Simulation summary

At the PBEsol level, a neutral B interstitial in Sc2HfB6 (space group P6/mmm) (27-atom cell) shows a density of electronic states g(E) within roughly 0.4 eV on either side of the Fermi level of 0.182 states/eV per atom.
At the r2SCAN level, a Si dopant on a Sb site (site 2 of 3) in La2Pd3AuSb4 (space group C222, orthorhombic) (1 in 12) shows a ΔE_sub of -0.1 eV.
At the HSE06 level, a Cu dopant on a Ga site in Ba5Ga2Al3Sn (space group P-6m2, hexagonal) (1 in 6) shows a ΔE_sub of 0.9 eV.
According to HSE06, a neutral Ga-site vacancy (next to 3 As and 1 P) in In2GaPAs2 (space group P3m1, trigonal) (48-atom cell) (remark: doubtful: the moment doesn't fit the electron count, so bands are partly filled on this k-mesh) has a computed largest gap near E_F of 0.389 eV, a computed gap between the highest occupied and lowest unoccupied levels of 0.000 eV, a total magnetization of the cell of 2 Bohr magnetons and a highest spin moment of any atom of 0.251 Bohr magnetons.
At the HSE06 level, Pb3CdSnTe5 (space group Cm, monoclinic) shows a volume of 33 Å³/atom.
According to r2SCAN, neutral interstitial H in PbGe4O9 (space group C2, monoclinic) (28-atom cell) has a computed largest gap near E_F of 4.214 eV and a computed gap between the highest occupied and lowest unoccupied levels of 0.000 eV.
At the PET-OMat-S (machine-learned potential) level, the (10-10) surface of GdPdAl (space group P-62m) (12.4 Å film) shows a surface energy of 1.1 J/m².
At the HSE06 level, the (1 0 0) surface of KZrF5 (space group Immm, orthorhombic) (10.4 Å film) shows a VBM depth below vacuum of 9.5 eV.
At the sX-LDA level, the (11-20) surface of HfTeH2 (space group R3m, rhombohedral) (8.9 Å film) shows a computed E_g^dir of 1.136 eV.
According to PBEsol+DMFT, the (0 1 0) surface of La2Co2Ge2N (space group C2/m, monoclinic) (3.9 Å film) has a maximum dynamically screened moment of a d shell in the paramagnetic state of 0.404 Bohr magnetons, a maximum short-time (τ = 0) d-shell moment of 1.520 Bohr magnetons and a quasi-particle mass in units of the bare band mass of 1.432.
At the PBEsol level, a neutral Cd antisite on the S site (next to 1 Be) in BeCd3S2Te2 (space group R3m, rhombohedral) (32-atom cell) shows a computed gap between the highest occupied and lowest unoccupied levels of 0.142 eV.
At the HSE06 level, the (1 1 0) surface of K2NaIrH6 (space group Fm-3m, cubic) (11.3 Å film) shows a computed E_g of 3.3 eV.
According to r2SCAN, S substituting for Cl in Ba2H2O2ClI (space group P3m1) (1 in 4) has a cell length a of 4.477 Å, a unit-cell parameter c of 11.18 Å, an average distance from the dopant site to its 13 nearest neighbors of 3.371 Å and a ΔV_atom/V_atom of 0.372 %.
At the r2SCAN level, a Mg dopant on a Fe site in RbFeS2 (space group Immm, orthorhombic) (1 in 8) shows a cell length a of 5.559 Å, a unit cell dimension b of 6.874 Å, a unit-cell parameter c of 11.58 Å, an average distance from the dopant site to its 4 nearest neighbors of 2.400 Å and a ΔV_atom/V_atom of 2.152 %.
At the r2SCAN+SOC level, a neutral Ga-site vacancy (site 2 of 3) in Ba2PtZn3Ga4 (space group P-4m2, tetragonal) (30-atom cell, from the pure elements) (remark: doubtful: it includes the strain energy of another functional's geometry) shows a formation energy of 0.9 eV.
According to MACE-MPA-0 (machine-learned potential), MgY6Ru5 (space group Immm, orthorhombic) has a lowest zone-center optical phonon frequency (negative if imaginary) of 84.82 cm^-1.
At the MS2 level, Na substituting for Zr in ZrGeO4 (space group C2/c) (1 in 4) shows a total magnetization of the cell of 3 Bohr magnetons and a highest spin moment of any atom of 0.554 Bohr magnetons.
According to HSE06, a vanadium dopant on a Cr site in CrWN2 (space group Cm, monoclinic) (1 in 8) has a total magnetization of the cell of 1.533 Bohr magnetons and a highest spin moment of any atom of 3.290 Bohr magnetons.
According to optB86b-vdW, the (100) surface of AcHO2 (space group P21) (12.7 Å film) (remark: doubtful: it includes the strain energy of another functional's geometry) has a surface energy of 0.7 J/m².
At the PBEsol level, Se substituting for C (next to 4 Mo and 2 W) in WMoC2 (space group Imm2) (1 in 16) shows a ΔE_sub of 2.7 eV.
According to r2SCAN, TaPt9Ga2 (space group P4/mmm, tetragonal) has a cell length a of 3.940 Å and a unit-cell parameter c of 11.75 Å.
According to r2SCAN, the (101) surface of Ta2Ge (space group I4/mcm) (10.0 Å film) has a density of electronic states g(E) within roughly 0.2 eV on either side of the Fermi level of 0.673 states/eV per atom.
According to MEAM (force field), the (10-10) surface of PdNi5 (space group P-3m1, trigonal) (11.0 Å film) has a surface energy of 1.7 J/m².
According to PBEsol, the (0 1 0) surface of ordered PbS0.2Se0.4Te0.4 (space group Imm2, orthorhombic) (9.3 Å film) has a conduction band minimum below the vacuum level of 3.9 eV.